* SiCO4 [P1]: PBEsol mean C–neighbor distance (4 nearest neighbors) 1.387 Å
* Sn₂Ge₇CSi₂ [P1, no. 1]: r²SCAN mean C–neighbor distance (4 nearest neighbors) 2.055 Å
* Si₂GeC [Cm, no. 8]: r²SCAN mean C–neighbor distance (4 nearest neighbors) 2.008 Å
* CO₂ [C2, no. 5]: PBEsol mean C–neighbor distance (4 nearest neighbors) 1.393 Å